GGA-PBEsol predicts that In2Ga3NAs4 (space group R3m) (+1% biaxial strain in the (0001) plane) has an energy relative to the unstrained cell of 1.992 meV/atom and a mean in-plane stress, positive in tension of 1.407 GPa.